Crystal  Space group  Case  Theory  Remark  Result
In4Ga2AlAs7  C2  -0.8% isotropic strain within the (001) plane  PBEsol  -  V/N 25 A^3/atom
C8H12O4  P-1  -  r2SCAN+D3(BJ)  without LO-TO splitting  ω_max(Γ) 3633 cm⁻¹
Ga2Al5Sb7  R3m  +1% biaxial strain in the (0001) plane  r2SCAN  -  V/N 30 A^3/atom
SnH2Br2  C2/c  -  r2SCAN+D3(BJ)-ATM  -  theoretical energy band gap 4.0 eV
MoO2  Pa-3  [001]–[110] shear strain: +2.4%  r2SCAN  -  density of states N(E) averaged over approximately EF ± 0.4 eV 0.233 states/eV per atom; spin polarization near EF 96.63 %; max. atomic spin moment ms 1.958 Bohr magnetons; strain energy 2.318 meV atom⁻¹; shear stress 2.988 GPa
Zr5CdPb3  P6_3/mcm  +1% isotropic strain within the (0001) plane  HSEsol  -  theoretical energy band gap 0.0 eV
Cu2GaAlO4  P-3m1  +1.6% equibiaxial strain in (0001), other strain components zero  LDA  doubtful  hole conductivity effective mass (directional harmonic mean) 1.328 mₑ
PBr5  P4/nmm  -  r2SCAN+D3(BJ)  -  theoretical energy band gap 0.0 eV
Zr2CrMnCo2  Cmcm  -1.5% isotropic strain within the (100) plane  HSEsol  -  density of states N(E) averaged over approximately EF ± 0.4 eV 0.513 states/eV per atom; spin polarization near EF -17.64 %; max. atomic spin moment ms 2.973 Bohr magnetons
TiPtNiGa  F-43m  -  AM05  -  V/N 14 A^3/atom
Ti3Mo3CN2  P31m  constrained to the Zr3Ti3CN2 lattice  r2SCAN  -  theoretical energy band gap 0.0 eV
TiNb4C4  I4/m  -1% uniaxial strain parallel to [110]  HSE03  -  theoretical energy band gap 0.0 eV
Be3CdHg3S7  R3m  -1% uniaxial strain along [0001]  PBEsol  -  theoretical Eg^dir 0.353 eV
KInS2  C2  -  SCAN  -  electron effective mass m* 0.38 mₑ
Ni3P2  P-4m2  uniaxial strain ∥ [100]: +3%, transverse dimensions constant  HSE06  -  theoretical energy band gap 0.0 eV
ZrIr7  Fm-3m  -  MS2  doubtful: it includes the strain energy of another functional's geometry  formation energy -0.3 eV atom⁻¹